Computed values

Compound  Symmetry  Case  Method  ΔV/V_0 [%]
AlB2-type MgB2  -  at 10 gigapascals  PBEsol  -5.903
alpha-GeTe  R3m  at 4 GPa  r2SCAN  -9.071
w-AlN  -  at 1.5 gigapascals  PBEsol  -0.730
NaNCO  R3m, No. 160  at 4 gigapascals  r2SCAN  -10.33
omega-phase Ti  -  at 12 gigapascals  PBEsol  -8.274
infinite-layer CaCuO2  -  at 5 gigapascals  PBEsol  -3.672
rutile MgF2  -  at 3 gigapascals  PBEsol  -2.751
ordered Ga0.5Al0.5P  P3m1, No. 156  at 4 gigapascals  PBEsol  -4.170
zircon-type LuPO4  -  at 3 gigapascals  PBEsol  -1.843
w-InN  -  at 3 gigapascals  PBEsol  -2.073
alpha-MoB2  P6/mmm  at 16 GPa  PBEsol  -4.466
HT-LiCoO2  -  at 5 gigapascals  PBEsol  -2.970
hexagonal CdTe  -  at 3 gigapascals  r2SCAN  -6.194
barium magnesium antimonide (BaMg2Sb2)  P-3m1, No. 164  at 3 gigapascals  PBEsol  -6.379
wurtzite CdSe  P63mc  at 3 GPa  PBEsol  -4.974
alpha-BeO  -  at 5 gigapascals  PBEsol  -2.164